| Formula | Case | Method | Remark | Result |
|---|---|---|---|---|
| gaseous TeCl(NCO)⁻ | doublet, anion of: chloro(isocyanato)tellurium | ωB97X-D3(BJ) | - | stockholder (Hirshfeld) charge on Te 0.03 e; stockholder (Hirshfeld) charge on Cl -0.48 e; Hirshfeld charge on the isocyanato ligand -0.55 e; Te Hirshfeld spin population 0.86; Cl Hirshfeld spin population 0.06; Hirshfeld spin population on the isocyanato ligand 0.07 |
| gaseous TeH(NCO)⁻ | doublet, anion of: hydrido(isocyanato)tellurium | ωB97X-D3(BJ) | - | stockholder (Hirshfeld) charge on Te -0.25 e; stockholder (Hirshfeld) charge on H -0.03 e; Hirshfeld charge on the isocyanato ligand -0.73 e; Te Hirshfeld spin population 0.76; H Hirshfeld spin population 0.01; Hirshfeld spin population on the isocyanato ligand 0.22 |
| gaseous TeEtCl⁻ | doublet, anion of: chloro(ethyl)tellurium | ωB97X-D3(BJ) | - | stockholder (Hirshfeld) charge on Te -0.22 e; charge on the ethyl moiety from Hirshfeld population analysis -0.20 e; stockholder (Hirshfeld) charge on Cl -0.58 e; Te Hirshfeld spin population 0.74; Hirshfeld spin population on the ethyl ligand 0.04; Cl Hirshfeld spin population 0.22 |
| gaseous Te(tBu)F⁻ | doublet, anion of: (tert-butyl)fluorotellurium | ωB97X-D3(BJ) | - | stockholder (Hirshfeld) charge on Te -0.21 e; Hirshfeld charge on the tert-butyl group -0.32 e; stockholder (Hirshfeld) charge on F -0.47 e; Te Hirshfeld spin population 0.74; Hirshfeld spin population on the tert-butyl ligand 0.07; F Hirshfeld spin population 0.19 |
| gaseous TeMe(NCO)⁻ | doublet, anion of: (isocyanato)(methyl)tellurium | ωB97X-D3(BJ) | - | stockholder (Hirshfeld) charge on Te -0.16 e; q_Hirshfeld(CH₃) -0.12 e; Hirshfeld charge on the isocyanato ligand -0.72 e; Te Hirshfeld spin population 0.77; Hirshfeld spin population of the methyl group 0.04; Hirshfeld spin population on the isocyanato ligand 0.20 |
| gaseous TeCl⁺ | triplet, cation of: tellurium monochloride | ωB97X-D3(BJ) | - | stockholder (Hirshfeld) charge on Te 0.85 e; stockholder (Hirshfeld) charge on Cl 0.15 e; Te Hirshfeld spin population 1.71; Cl Hirshfeld spin population 0.29 |
| gaseous Te(SiMe3)Cl | name: chloro(trimethylsilyl)tellurium | ωB97X-D3(BJ) | - | stockholder (Hirshfeld) charge on Te 0.04 e; Hirshfeld charge on the trimethylsilyl ligand 0.11 e; stockholder (Hirshfeld) charge on Cl -0.16 e |
| gaseous TeBr2⁻ | doublet, anion of: tellurium dibromide | ωB97X-D3(BJ) | - | stockholder (Hirshfeld) charge on Te -0.09 e; Hirshfeld atomic charge of each Br -0.46 e; Te Hirshfeld spin population 0.82; Hirshfeld spin population per Br atom 0.09 |
| gaseous Te(SiMe3)2⁻ | doublet, anion of: bis(trimethylsilyl)tellurium | ωB97X-D3(BJ) | the ion is at best metastable | stockholder (Hirshfeld) charge on Te -0.43 e; least positive Hirshfeld charge on one trimethylsilyl ligand -0.34 e; most positive Hirshfeld charge on one trimethylsilyl ligand -0.23 e; Te Hirshfeld spin population 0.28; lowest Hirshfeld spin population on one trimethylsilyl ligand 0.07; highest Hirshfeld spin population on one trimethylsilyl ligand 0.65 |
| gaseous TeS⁺ | doublet, cation of: tellurium monosulfide | ωB97X-D3(BJ) | - | stockholder (Hirshfeld) charge on Te 0.76 e; stockholder (Hirshfeld) charge on S 0.24 e; Te Hirshfeld spin population 0.61; S Hirshfeld spin population 0.39 |
| gaseous Te(SiH3)2⁻ | doublet, anion of: bis(silyl)tellurium | ωB97X-D3(BJ) | - | stockholder (Hirshfeld) charge on Te -0.40 e; least positive Hirshfeld charge on one silyl ligand -0.39 e; most positive Hirshfeld charge on one silyl ligand -0.21 e; Te Hirshfeld spin population 0.34; lowest Hirshfeld spin population on one silyl ligand 0.05; highest Hirshfeld spin population on one silyl ligand 0.61 |
| gaseous TeCl(OEt)⁺ | doublet, cation of: chloro(ethoxo)tellurium | ωB97X-D3(BJ) | - | stockholder (Hirshfeld) charge on Te 0.84 e; stockholder (Hirshfeld) charge on Cl 0.06 e; ethoxide ligand charge (Hirshfeld) 0.10 e; Te Hirshfeld spin population 0.71; Cl Hirshfeld spin population 0.10; ethoxy group spin population (Hirshfeld) 0.19 |